Q: What does r2SCAN give for Mg2ZrTi (1 1 0) in P4mm, #99 (10.5 Å film)?
A: The workfunction is 3.52 eV.

Task: estimate the PBEsol result for Y3Ag2Al (10-10) in P-3m1, #164 (13.1 Å film).
Answer: workfunction 3.06 eV

Task: estimate the LDA result for UPdIn (10-10) in P-62m, #189 (12.4 Å film).
Answer: workfunction 3.61 eV

Task: estimate the PBEsol result for a (100)-oriented slab of Pd8SbTe2 (about 7 Å thick (on the ordered crystal's own axes)).
Answer: workfunction 4.56 eV

Task: estimate the vdW-DF2 result for Y3Ru2Ni (1 0 1) in P4/mmm, #123 (9.6 Å film).
Answer: workfunction 2.90 eV

Task: estimate the HSE06 result for Hf5Rh4Zn (1 0 1) in P4/mmm, #123 (12.9 Å film).
Answer: workfunction 4.10 eV

Task: estimate the r2SCAN+SOC result for BaPd4B (0 0 1) in Pnma, #62 (11.9 Å film).
Answer: workfunction 2.89 eV

Task: estimate the TM result for the (010) surface of SrPtIn in Pnma (6.8 Å film).
Answer: workfunction 3.14 eV

Q: What does r2SCAN give for Y2Ni2Cu3 (1 0 0) in C2/m, #12 (4.4 Å film)?
A: The workfunction is 2.99 eV.

Q: What does rev-vdW-DF2 give for Sc8RuCu2 (1 1 0) in C2/m, #12 (8.9 Å film)?
A: The workfunction is 3.29 eV.

Task: estimate the vdW-DF-cx result for Sr8N4O (0 0 1) in F-43m, #216 (16.2 Å film).
Answer: workfunction 0.95 eV

Task: estimate the PBEsol result for a (100) film of PdAuSn6Sb2 (about 12 Å thick (on the ordered crystal's own axes), with Pb for the outermost Sn).
Answer: workfunction 3.80 eV

Q: What does HSE03 give for the (001) surface of ZrMoSi in Pnma (8.2 Å film)?
A: The workfunction is 4.13 eV.

Q: What does PBEsol give for CoAg3Cu2 (1 1 0) in C2/m, #12 (10.3 Å film)?
A: The workfunction is 4.37 eV.

Task: estimate the BEEF-vdW result for Sr5CaZn4 (1 0 1) in P4/mmm, #123 (11.3 Å film).
Answer: workfunction 3.11 eV

Task: estimate the r2SCAN result for Ta2WO6 (0 0 1) in P4_2/mnm, #136 (8.5 Å film).
Answer: workfunction 3.14 eV

Task: estimate the r2SCAN result for the (010) surface of WMoGe4 in Cmmm (12.3 Å film).
Answer: workfunction 4.51 eV

Q: What does r2SCAN give for La4Te3S (11-20) in R-3m, #166 (6.5 Å film)?
A: The workfunction is 2.58 eV.

Q: What does vdW-DF2 give for IrCoGe2 (1 1 0) in P4/mmm, #123 (8.2 Å film)?
A: The workfunction is 4.98 eV.

Q: What does HSE06 give for the (110) surface of IrCoPtAl in P4mm (5.9 Å film)?
A: The workfunction is 4.79 eV.

Q: What does LDA give for CaIr2GaSi (1 0 0) in P4/nmm, #129 (6.2 Å film)?
A: The workfunction is 4.50 eV.

Task: estimate the vdW-DF3-opt2 result for AgCu7 (1 0 0) in I4/mmm, #139 (9.1 Å film).
Answer: workfunction 4.74 eV

Q: What does r2SCAN give for rutile-type RuO2 (1 0 0) (11.2 Å film)?
A: The workfunction is 5.81 eV.
Experimentally, RuO2 (P42/mnm) has a work function of 5 eV.

Task: estimate the rev-vdW-DF2 result for Rh3Sn (1 1 1) in Pm-3m, #221 (11.3 Å film).
Answer: workfunction 4.94 eV